compound & case & method & remark & result \\
\hline
freestanding anatase (I41/amd) TiO$_{2}$ (101) slab with 6 cation layers & 2×1 cell, bare, 2 Sm and 1 V_O per 39 Å² cell with Sm substituted for Ti, dopants in the outermost cation layer & PBEsol on r²SCAN+rVV10 geometries & not checked against measurements & solution energy (taking up bixbyite Sm2O3 and giving off rutile TiO2) 0.614 eV per Sm; change on doping in the vacuum-level step (face near the dopants minus far face) -1.51 eV \\
free-standing (101) slab of tetragonal (P42/nmc) ZrO$_{2}$ with 6 cation layers & bare slab with 2 Sm replacing surface-layer Zr and 1 oxygen vacancy per 45 Å² in-plane cell, indices in the 3.6 × 3.6 × 5.2 Å basis & LDA on r²SCAN+rVV10 geometries & not checked against measurements & solution energy (taking up bixbyite Sm2O3 and giving off monoclinic ZrO2) -0.820 eV per Sm; change on doping in the vacuum-level step (face near the dopants minus far face) -0.59 eV \\